{"compound": "cubic yttrium bismuth arsenide (Y4BiAs3)", "space_group": "No. 221", "method": "DFT (LDA)", "remark": "doubtful: it includes the strain energy of another functional's geometry", "YAs–YBi mixing energy (Fm-3m endmembers as reference) [meV atom⁻¹]": 72.74}